Simulation summary

Q: What does HSE06-D3(BJ)//r²SCAN+rVV10 give for the ligand transfer F* + Zn(C2H5)2 → C2H5* + ZnF(C2H5), which hands C2H5 to a top Al atom (originally bonded to 4 F and 2 O) on amorphous-state AlOF (1.39 nm^2 surface supercell) (remark: not checked against measurements; one site of one small amorphous model; the ligand ends on another atom; the starting site has a lower form)?
A: The reaction energy from the strongest-bound state located to the separated products is 2.33 eV.

Task: estimate the rev-vdW-DF2 result for the reaction Ru(dmbd)(CO)3* → Ru(CH3C(CH)C(CH2)CH3)(CO)3* + H* on Ru(10-15) (dmbd: 2,3-dimethylbutadiene) (remark: this method puts whole depositions too far uphill).
Answer: Δ<sub>r</sub>E for separately adsorbed species -0.71 eV

Q: What does r²SCAN+rVV10//rev-vdW-DF2 give for the reaction Si2H6* → SiH3SiH2* + H* on Si-terminated CoSi2(111) precovered with 2.7 Me-amd per nm² (1.49 nm² cell, Me-amd: N,N'-dimethylacetamidinate) (remark: not checked against measurements; the layer rearranges into a lower form than its reference; the layer rearranges into a higher form than its reference, and a lower one may exist; the layer has a lower arrangement that the search missed)?
A: The Δ<sub>r</sub>E for separately adsorbed species is -0.65 eV.

Q: What does rev-vdW-DF2//r²SCAN+rVV10 give for the etch step *Ti + *OH + HCl(g) → *Ti-Cl + H2O(g) (HCl turning OH into H2O; once the site has reacted with 1 HCl) on bare anatase TiO2(001) (1.28 nm² cell) (remark: not checked against measurements; other bonds change too; the surface is metastable, as it has a lower form)?
A: The E(adsorbed products) − E(separated reactants) is -1.91 eV.

Task: estimate the optB88-vdW//rev-vdW-DF2 result for cleavage of hydrogen from surface-bound CH<sub>2</sub>CHCHCH<sub>2</sub>, with CH<sub>2</sub>CHCHCH and H both staying adsorbed, on Ni<sub>2</sub>Al<sub>3</sub>(10-11) terminated by aluminum (remark: not checked against measurements).
Answer: Δ<sub>r</sub>E for separately adsorbed species 0.40 eV

Task: estimate the r²SCAN+rVV10//rev-vdW-DF2 result for the reaction Rh(CH2CHCH2)2(CH2CHCH)* → Rh(CH2CHCH2)2* + CH2CHCH* on Rh(100) (remark: this method puts whole depositions too far uphill; a bond is so stretched that an adsorbate may be little more than its pieces).
Answer: Δ<sub>r</sub>E for separately adsorbed species -0.47 eV

Q: What does HSE06-D3(BJ)//r²SCAN+rVV10 give for the reaction H* + Br* → HBr(g) (recombinative desorption) at neighbouring atoms of two dimers in one row (Ge-H and Sn-Br) on otherwise unpassivated Ge(001)-(2×1) (periodic surface cell, 2.56 nm²) (remark: not checked against measurements)?
A: The energy change of reaction, final state = separated products is 1.84 eV.

Task: estimate the r²SCAN+rVV10 result for the reaction Si-O + H2S → Si-SH + H-O of one molecule with one Si-O bond in P-doped amorphous SiO2 (PSG) with eight Si atoms for every P atom (simulation cell Si<sub>32</sub>P<sub>4</sub>O<sub>74</sub>) (attack on Si bonded to 4 O, cleaving one typical 1.61 Å bond to O that bridges 2 Si at 158°) (remark: this method missed its lab check on reaction energies; the glass is a bond-switching model).
Answer: energy of reaction from the separated gas molecule and glass, negative when energetically favored 0.93 eV